First-principles data

At the PET-MAD-S 1.6 (machine-learned potential) level, neutral Hg_Se in Hg4SSe2Te [I-42m, tetragonal] (32-atom cell, from the pure elements) shows a formation energy of 1.55 eV.

At the r2SCAN+D3(BJ) level, neutral V_Ta in W2NbTaS8 [P-6m2, hexagonal] (48-atom cell, from the pure elements) shows a formation energy of 5.80 eV.

According to AM05, neutral N_i in Pd2ZrSi2 [I4/mmm, tetragonal] (25-atom cell, from the pure elements) (remark: doubtful: it includes the strain energy of another functional's geometry) has a formation energy of 0.45 eV.

At the PET-MAD-S 1.6 (machine-learned potential) level, neutral Nb_Sn in SnNbK2O6 [Fm-3m, cubic] (40-atom cell, from the pure elements) shows a formation energy of -6.53 eV.